formula	space group	method	lowest ω_opt(Γ) (< 0 if imaginary) [1/cm]
MgPd4Au4	I4/mmm	PET-OMat-S (machine-learned potential)	73.56